Calculated properties

D022 NbPd3 in I4/mmm, tetragonal, ε_biax = +1.6% in the (100) plane; SCAN; density of electronic states g(E) within roughly 0.2 eV on either side of the Fermi level 0.442 states/eV per atom; Fermi-surface average of vF 4.796 10⁵ m/s
hexagonal close-packed Zn, uniaxial strain ∥ [0001]: -1%; PBE+D3(BJ); density of electronic states g(E) within roughly 0.2 eV on either side of the Fermi level 0.181 states/eV per atom; Fermi-surface average of vF 14.57 10⁵ m/s; E_strain 0.757 meV atom⁻¹; uniaxial normal stress (compression negative) -1.282 GPa
Rh3Cu3In2 in R-3m, on the lattice of Rh3Cu3Al2; revPBE; density of electronic states g(E) within roughly 0.2 eV on either side of the Fermi level 0.627 states/eV per atom
PdAu2InSn in P3m1, trigonal, with the lattice vectors of CoAu2InSn; MS2; density of electronic states g(E) within roughly 0.2 eV on either side of the Fermi level 0.321 states/eV per atom
MnCoPtNi in Pmmm, orthorhombic; WC; density of electronic states g(E) within roughly 0.2 eV on either side of the Fermi level 1.120 states/eV per atom; Fermi-surface average of vF 2.550 10⁵ m/s; spin polarization P close to the Fermi level 33.95 %; maximum spin magnetic moment on a single atom 2.839 μB
Co4SiGe3 in Cm; DFT (PBEsol); density of electronic states g(E) within roughly 0.2 eV on either side of the Fermi level 0.520 states/eV per atom
PbSiAs2 in P3m1, trigonal; LAK; density of electronic states g(E) within roughly 0.2 eV on either side of the Fermi level 0.306 states/eV per atom; Fermi-surface average of vF 6.823 10⁵ m/s
TiRu3Al6 in Amm2, orthorhombic, ε_biax = +2% in the (010) plane; DFT (r2SCAN); density of electronic states g(E) within roughly 0.2 eV on either side of the Fermi level 0.361 states/eV per atom; E_strain 11.09 meV atom⁻¹; half-trace of the in-plane stress tensor (compression negative) 5.965 GPa
CoSi2 in P6/mmm, hexagonal; DFT (PBEsol); density of electronic states g(E) within roughly 0.2 eV on either side of the Fermi level 0.921 states/eV per atom; Fermi-surface average of vF 3.756 10⁵ m/s; spin polarization P close to the Fermi level 3.67 %; maximum spin magnetic moment on a single atom 0.350 μB; relative energy E_rel (reference: Cmce structure) 786.2 meV atom⁻¹
ZrC in P6_3/mmc, hexagonal; optB86b-vdW; density of electronic states g(E) within roughly 0.2 eV on either side of the Fermi level 0.101 states/eV per atom
PdNi2 in P6_3/mmc, hexagonal; DFT (PBE); density of electronic states g(E) within roughly 0.2 eV on either side of the Fermi level 2.035 states/eV per atom; spin polarization P close to the Fermi level -77.65 %; maximum spin magnetic moment on a single atom 0.792 μB
CrWB2 in Amm2, orthorhombic; DFT (r2SCAN); density of electronic states g(E) within roughly 0.2 eV on either side of the Fermi level 0.500 states/eV per atom; Fermi-surface average of vF 4.617 10⁵ m/s
TaNbC in P3m1, trigonal, uniaxial strain ∥ [1-100]: +2%; rSCAN; density of electronic states g(E) within roughly 0.2 eV on either side of the Fermi level 0.255 states/eV per atom; Fermi-surface average of vF 3.570 10⁵ m/s
hcp Fe in P63/mmc, -3% uniaxial strain along [11-20]; DFT (PBEsol) (remark: doubtful); density of electronic states g(E) within roughly 0.2 eV on either side of the Fermi level 1.236 states/eV per atom; Fermi-surface average of vF 3.688 10⁵ m/s
Zr2SSe2Te, nanosheet, +2% equibiaxial in-plane strain; WC (remark: doubtful); density of electronic states g(E) within roughly 0.2 eV on either side of the Fermi level 0.074 states/eV per atom
CoPtNi2Si4 in Pm, monoclinic; optB88-vdW; density of electronic states g(E) within roughly 0.2 eV on either side of the Fermi level 0.279 states/eV per atom